diamond cubic Si, Sb_Si-Au_Si associate, charge 0, spin 1, about C3v symmetry, nucleus: Au with 3 Si at 2.39 to 2.40 Å and 1 Sb at 2.62 Å, part of the defect and with the most spin by hybrid DFT (HSE06) (remark: transition-metal guests' couplings missed their lab check; the ground state is unsure; the orbital term is left out, and may be large) -> isotropic ¹⁹⁷Au hyperfine coupling a -47.2 MHz, axial ¹⁹⁷Au hyperfine coupling b (A∥ = a + 2b) -11.0 MHz
bare InAs(110), band of the antisymmetric C-H stretch of CH3 bonded to Si (6 modes per cell) at the reacting site after the step SiMe3(NMe2) → SiMe3* + NMe2*, cell area 1.6 nm² by DFT (PBEsol) (remark: the product may have lower forms) -> mean length of the stretching bonds 1.105 Å
amorphous In-Ga-O with In:Ga = 1:1, Ga atom (bonded to 4 O; 3.71 Å from the defect) at two interstitial H from a split H2 (charge 0; as one H on metal and a hydroxyl; the metals nearest to either H are In at 1.8 Å, Ga at 2.3 Å, In at 2.7 Å, In at 2.7 Å and In at 2.8 Å) by HSE06 on r²SCAN geometries (remark: such values missed their lab check; a learned potential made the glass) -> quadrupole coupling C_Q of ⁷¹Ga 18.6 MHz
O migration at Ru(10-10) (toward the bulk), initial state: most stable surface site, final state: most stable subsurface site down to 2.15 Å, moving atom: the most weakly adsorbed of 7 O per cell (10.1 nm⁻²), others remain adsorbed by rev-vdW-DF2 (remark: not checked against measurements; a lower route may have been missed; the saddle leads to a state with another adatom moved) -> overall barrier (without zero-point energy) 2.82 eV, zero-point correction to the barrier 0 eV, rate prefactor (300 °C) 5.3e+12 s⁻¹
NiSi (Pnma), randomly placed Nb atoms on Ni sites, 12.0 per 100 lattice sites, or 24% of the Ni sites, atoms at rest, averaged over directions by LDA + Kubo-Greenwood on PBEsol geometries (remark: the lattice partly rebuilt itself on relaxing; a cell changed shape, which a film might not allow; not fully relaxed) -> residual resistivity 204 μΩ cm, residual resistivity per defect concentration 17 μΩ cm per % of sites
clean ZnO(10-10) (wurtzite), reaction SiH2(NEt2)2 → SiH2(NEt2)* + NEt2* (dissociative adsorption), 1.34 nm² surface cell by r²SCAN+rVV10 -> zero-point correction to the adsorption energy before reaction 0.01 eV, zero-point correction to the reaction energy (from the separated reactants to the product) -0.06 eV
alpha-Al₂O₃ (R-3c, no. 167), La_Al, net magnetization 1 μB (q = +1), 0 μB (q = 0) by DD-r²SCAN (remark: such values missed their lab check) -> vertical emission energy if radiative (electron capture at charge +1) 6.46 eV, vertical photoionization energy (electron release from charge 0) 9.72 eV, vertical emission energy if radiative (hole capture at charge 0) 0.43 eV, vertical photoionization energy (hole release from charge +1) 3.69 eV
4H-SiC (P6₃mc, no. 186), Oᵢ-Hᵢ associate, total magnetic moment 1 μB for q = 0 and 0 μB for q = -1, metastable configuration at q = -1 by hybrid DFT (HSE06) (remark: one charge is never the lowest (negative U); one charge would lose its carrier to a band; such energies were too low in their lab check) -> vertical photoionization energy (electron release from charge -1) 0.69 eV, vertical emission energy if radiative (hole capture at charge -1) 2.45 eV